## rhombohedral B4N2AsP (11-20) surface (R3m, rhombohedral), thickness t = 7.4 Å
DFT (PBE) results
specific surface energy: -0.07 J/m2

## monoclinic InSe (C2/m), sheet, 2 layers
MACE-MPA-0+D3(BJ) (machine-learned potential) results
cleavage energy: 0.49 J/m2

## monoclinic PdCu5 (100) surface (C2/m, monoclinic), thickness t = 12.7 Å
DFT (PBEsol) results
remark: doubtful: it includes the strain energy of another functional's geometry
specific surface energy: 1.76 J/m2

## orthorhombic ordered GaP0.25As0.75 (Amm2, orthorhombic), P_Ga (q = 0) (next to 4 As), biaxially strained by -1.5% in the (001) plane, supercell of 48 atoms, pure-element chemical potentials
PET-OMAD-S+D3(BJ) (machine-learned potential) results
ΔE_f: 1.69 eV

## ordered MoSe1.75S0.25, Vac_Se (q = 0) (site 1 of 3) in a sheet, supercell size: 36 atoms
DFT (r2SCAN) results
calculated maximum gap around the Fermi energy: 1.220 eV
calculated HOMO-LUMO energy gap ΔE_HL: 1.220 eV

## monoclinic Co2NiSi6 (C2/m, monoclinic), Vac_Ni (q = 0), 36-atom simulation cell, with respect to the elemental phases
DFT (LDA) results
remark: doubtful: it includes the strain energy of another functional's geometry
ΔE_f: 2.54 eV

## altaite (PbTe), (110) slab, thickness t = 6.9 Å
vdW-DF2 results
E_vac − E_F: 4.54 eV
observed: PbTe (cubic, Fm-3m): work function = 5 eV (298 K)

## orthorhombic ordered ZrSi0.5Ge0.5 (100) surface (Pmn2_1, orthorhombic), thickness t = 5.7 Å
DFT (PBEsol) results
E_vac − E_F: 3.79 eV

## trigonal Hg3S2Te (P3m1, trigonal), Mn_Hg (next to 3 S and 1 Te), 1 in every 12 substituted
DFT (r2SCAN) results
substitution energy: -1.39 eV

## C49-TiSi2 (001) surface, thickness t = 8.9 Å
PET-OMAD-S (machine-learned potential) results
specific surface energy: 1.85 J/m2

## TiNbC2 (R-3m), B substituting for C, 1 in 14
MACE-MPA-0 (machine-learned potential) results
substitution energy: 0.49 eV

## monoclinic SnGe2O6 (001) surface (C2/c, monoclinic), thickness t = 5.3 Å
LAK results
electron affinity χ: 5.35 eV

## zinc-blende CdTe (F-43m)
DFT (PBE) results
a-axis lattice constant: 6.619 Å
density ρ: 5.496 g cm⁻³
⟨d_NN⟩: 2.866 Å
shortest interatomic contact: 2.866 Å
observed: a = 6.481 Å (zincblende, 298 K), density = 5.854 g/cm³ (zincblende)

## monoclinic VMoH (010) surface (Cm, monoclinic), thickness t = 7.9 Å
DFT (r2SCAN) results
density of states within about 0.2 eV of the Fermi energy: 0.587 states/eV per atom

## monoclinic CrNbS2Se2 (P2/m, monoclinic)
rev-vdW-DF2 results
mean atomic volume: 19.5 Å³ per atom

## rhombohedral ordered Mg0.4Hg0.2Zn0.4Te (11-20) surface (R3m, rhombohedral), thickness t = 9.1 Å
DFT (PBE) results
electron affinity χ: 3.91 eV